Calculated properties

When the CCH2CH2CH(O)CHCH2CH2CH ring adsorbed on Rh(211) is calculated with rev-vdW-DF2, the nearest surface Rh distance from adsorbate O is 1.94 Å, the nearest surface Rh distance from adsorbate C is 2.05 Å, the O–C bond length in the adsorbate is 1.42 Å and the largest C-C bond length inside the adsorbate is 1.54 Å.